First-principles data

DD-PBE0 on HSE06 geometries predicts that a hydrogen interstitial adjacent to a hydrogen interstitial (Hᵢ–Hᵢ) in rutile (titania) (charge 0, spin 1, about C1 symmetry, nucleus: Ti with 6 O at 1.99 to 2.04 Å, 5.46 Å from the atom with the most spin) (remark: hardly checked against measurements for such a metal; the orbital term is left out, and may be large) has an A_dip(⁴⁷Ti) (A∥ = A_iso + 2A_dip) of 5.20 MHz.